When Sr$_2$Ca$_3$LaTe$_6$ [C2/m, no. 12] is calculated with r2SCAN+rVV10, the bulk modulus B$_0$ is 43 GPa.
When PbAlSbO$_6$ [P$\bar{3}$1c, no. 163] is calculated with r²SCAN, the shortest Al–O bond length is 1.90 Å, the shortest Sb–O bond length is 1.98 Å and the shortest Pb–O bond length is 2.20 Å.